## orthorhombic KPbF₂Br (#63)
HSE results
theoretical band gap: 5.1 eV

## rhombohedral intermetallic TaIrCoAl (#160), germanium replacing aluminum (Ge_Al), 1 in 8
GGA-PBEsol results
remark: doubtful
M_tot per cell: 0.100 μ_B
maximum site-projected spin moment: 1.265 μ_B

## FrLuSe₂ (francium lutetium selenide), (11-20) film, about 8 Å thick (on the ordered crystal's own axes), with Rb for the outermost Fr
GGA-PBEsol results
CBM depth below vacuum: 2.5 eV

## Cs2K2CdP2 (R-3m)
r²SCAN results
volume per atom: 41 Å³/atom

## Y6MoSb2 (P-62m), (10-10) surface, 21.0 Å film
GGA-PBEsol results
workfunction: 3.0 eV

## tetragonal ordered Ca₃Sn₀.₅Si₀.₅O (#139)
MACE-MPA-0 (machine-learned potential) results
Debye temperature ΘD from the average sound velocity: 437.1 K

## orthorhombic InGaNSb (#31), (100) face, 7.6 Å film
r²SCAN results
mean distance to the closest neighbouring atom: 2.127 angstrom
separation of the film's two opposite outermost atomic planes: 7.186 angstrom
shortest interatomic distance: 1.843 angstrom

## monoclinic Ba₆PtAs₂ (barium platinum arsenide) (#12), (010) face, 9.2 Å film
GGA-PBEsol results
mean distance to the closest neighbouring atom: 3.023 angstrom
separation of the film's two opposite outermost atomic planes: 6.830 angstrom
shortest interatomic distance: 2.916 angstrom